DFT results

compound  symmetry  case  theory  result
monoclinic CsFeSe₂(100) slab  #15  -  r2SCAN+rVV10  surface energy 0.3 J/m2
NaMoAsS  R3m  -  AFQMC on cohesion (against r2SCAN+rVV10)  correction by AFQMC to the cohesive energy 0.16 eV per atom
orthorhombic PbCrO₄(101) slab  -  non-spin-polarized  r2SCAN+rVV10  surface energy 0.4 J/m2
orthorhombic CuS₂  #62  -  r2SCAN+rVV10  magnetic moment 0.0 μB/atom
tetragonal Fr₄Sr₃CaBi₄  #129  -  r2SCAN+rVV10  bulk modulus 16 GPa
hexagonal Ca₃TiO₅  #194  -  r²SCAN  theoretical least direct gap 1.74 eV
monoclinic FeTiAsSe₂  #6  -  r2SCAN+rVV10  density 5.90 g/cm³; energy above competing phases 88 meV/atom; cohesive energy 4.41 eV/atom; states at Fermi level 0.43 per eV per atom
orthorhombic Sr₂Ag₂O₃  #43  -  r²SCAN  density 5.99 g/cm³; energy above competing phases 32 meV/atom; cohesive energy 4.33 eV/atom